First-principles data

## Au [Im-3m], (311) surface, 9.3 Å film
r2SCAN+SOC results
remark: doubtful: it includes the strain energy of another functional's geometry
surface energy: 0.98 J/m2
measured: Au (Fm-3m): mean surface energy = 1.4 J/m² (solid-vapor)

## CaMgCu [Pbcm], (100) surface, 11.4 Å film
r²SCAN results
remark: doubtful
DOS within ~0.2 eV of E_F: 0.518 states/eV per atom

## HfTaV [P3m1]
PBEsol+SOC results
magnetic moment: 0.14 Bohr magnetons per atom

## ordered Hf0.75Ti0.25SeTe [P3m1], substitutional tantalum impurity at the hafnium site (Ta_Hf) (next to 3 Se and 3 Te), on 1 of 9 sublattice sites
rVV10 results
DOS within ~0.4 eV of E_F: 0.424 states/eV per atom